Computed values

Formula; Symmetry; Case; Theory; Electron band mass [m0]
orthorhombic Al₂Cu₄GaInS₈; Amm2; uniaxially strained by +1% along [100]; GGA-PBEsol; 0.15